rev-vdW-DF2 predicts that SiF(CH3)2 adsorbed on Ru(0001) (remark: this method missed its lab check) has an E_f (vs. CH4(g), SiH4(g), HF(g), H2(g)) of -2.00 eV.
optB88-vdW//rev-vdW-DF2 predicts that adsorbed Mo(cyclo-CCHCHCHCHCH) on the (111) facet of molybdenum (remark: the same calculation in rev-vdW-DF2 missed its lab check) has an E_f [reference phases: Mo(s), CH4(g), H2(g)] of 4.68 eV.
r2SCAN gives N occupying the oxygen site in a-InGaZnO4 (EF at CBM, vs. ½N2 and ½O2, original O-site coordination: 1 Ga (1.82 Å) + 2 In (2.10, 2.11 Å)) (remark: a learned potential made the glass; not checked against measurements, and a related check on crystals missed; one site in one model; in a larger cell the conduction band may take its electrons) an energy required to form the defect in charge state -1 of 4.62 eV.
r²SCAN+rVV10//rev-vdW-DF2 predicts that Rh(cyclo[CCHCHCHCH])(CO)2 adsorbed on Rh(211) (remark: the same calculation in rev-vdW-DF2 missed its lab check; the slab's lower magnetic state isn't used) has a formation energy relative to Rh(s), CH4(g), H2O(g) and H2(g) of 6.82 eV.